DFT results

Within RPBE, a sheet of VS2 (on the lattice of TaS2) is found to have an electron affinity of 5.80 eV.